formula  space group  case  functional  remark  result  experiment
InAl₄PAs₄  R3m  -  HSE06 hybrid DFT  -  calculated band gap 1.5 eV  -
Ca₄SeS₂Te  Pmmm  -  DD-r2SCANH  -  calculated band gap 3.4 eV  -
B2 PdAl  -  biaxially strained by -1.2% in the (001) plane  HSE06 hybrid DFT  doubtful: the k-mesh, or the interpolation on it, may be too coarse; without LO-TO splitting  maximum zone-center phonon frequency (no LO-TO splitting) 234 cm^-1  -
SrBaAgBi  F4̄3m  in the SrCaAgBi lattice  r2SCAN meta-GGA  doubtful: the gap is so narrow that the bands may be crossed or inverted  calculated Eg^dir 0.611 eV  -
Sn₂GeC₅  P3m1  -  DFT-LDA  -  DOS near EF (about ±0.2 eV) 0.040 states/eV per atom  -
La₃AuCu₂  P4/mmm  -  GGA-PBEsol  -  ρλ along the c-axis 11.75 10⁻¹⁶ Ω m²; νH 0.362; polycrystalline longitudinal sound velocity 3.241 km s⁻¹; speed of sound (shear waves, polycrystal) 1.509 km s⁻¹; elastic Debye temperature θD 175.3 K  -
HfTaGe  Ima2  -  r2SCAN meta-GGA  -  bulk resistivity at room temperature 30 μΩ cm  -
ordered Ba₀.₅Sr₀.₅Te  P4/mmm  under uniaxial strain of +1% in the [001] direction  GGA-PBEsol  -  cell volume per atom 40 A^3/atom  -
HgSn₂ZnTe₄  C2/m  -  r2SCAN meta-GGA  -  E_f -0.2 eV per atom  -
CaNiC₂  Amm2  -  HSE06 hybrid DFT  doubtful: it includes the strain energy of another functional's geometry  E_f -0.2 eV per atom  -
PbCaF₄  P4/mmm  -  PET-MAD-S 1.6+D3(BJ) (machine-learned potential)  -  lowest zone-center optical phonon frequency (negative if imaginary) 101.2 cm^-1; directionally averaged lattice thermal conductivity κL at 300 K 2.700 W m-1 K-1; κL perpendicular to c at 300 K 2.956 W m-1 K-1; lattice contribution to the c-axis thermal conductivity at 300 K 2.188 W m-1 K-1; isotropic average of the lattice thermal conductivity tensor at 300 K in the absence of isotopic disorder 2.703 W m-1 K-1  -
AuIrTe₂  R3̄m  -  DFT-LDA  without LO-TO splitting  maximum zone-center phonon frequency (no LO-TO splitting) 231 cm^-1  -
Ba2TlTaO6  Fm-3m  -1.6% uniaxial strain along [001]  r2SCANh  -  calculated Eg^dir 4.105 eV; E(ε) − E(0) 2.442 meV per atom; uniaxial stress (tension positive) -3.061 GPa  -
OII-hafnium oxide  -  -3% uniaxial deformation along [010], cell otherwise fixed  r2SCAN meta-GGA  -  E(ε) − E(0) 10.97 meV per atom; uniaxial stress (tension positive) -12.35 GPa  -
CaWS₄  I4₁/a  -  HSE06 hybrid DFT  -  calculated Eg^dir 1.789 eV  -
Zr2Si  I4/mcm  -  r2SCAN meta-GGA  -  E_f -0.8 eV per atom  formation enthalpy -50 kcal/mol (CuAl2 type, 298 K)